Calculated properties

- bismuth telluride, 2D slab, bilayer, one layer rotated by 180°, Te over deeper-lying Te: r2SCAN+rVV10 valence band maximum below the vacuum level 5.32 eV
- trigonal Cs2Ta2Se3S3 (space group P3m1), SL with (m, n) = (2, 2): PBEsol calculated energy band gap 0.00 eV
- WMoSeSTe2 (space group P3m1), 2 + 2 superlattice: rev-vdW-DF2 calculated energy band gap 0.26 eV
- molybdenum disulfide, 2D slab, bilayer, 180° twist, S on top of Mo: PBE+D3(BJ) valence band maximum below the vacuum level 5.44 eV